Calculated properties

r2SCAN+rVV10 gives wurtzite AlN alloyed with Be and Zr at 16.7% and 16.7% of the cation sites, respectively (unstressed, disorder represented by a single Al32Be8Zr8N48 quasirandom cell) (remark: the same calculation in HSE06 missed its lab check) a calculated E_gap (counting any defect levels) of 2.56 eV.